Calculated properties

When PdIr2Si2 (space group P-3m1, #164) is calculated with DFT (r2SCAN), the electronic density of states near the Fermi level (within about 0.2 eV) is 0.521 states/eV per atom, the orientationally averaged unscreened plasma frequency is 5.169 eV, the in-plane Drude plasma frequency is 5.252 eV, the intraband plasma energy for polarisation parallel to the c axis is 5.001 eV, the ⟨ρλ⟩ (orientational average) is 12.01 10⁻¹⁶ Ω m² and the ρ_0λ within the basal plane is 10.76 10⁻¹⁶ Ω m².
We ran DFT (PBEsol) on LaNiGa3 (space group I4mm, #107) and found that its ab-plane electron-phonon resistivity at room temperature is 21.52 μΩ-cm, its c-axis ρ_e-ph at room temperature is 27.14 μΩ-cm, its electron-phonon coupling constant λ is 0.442 and its electron mean free path at room temperature is 6.360 nm.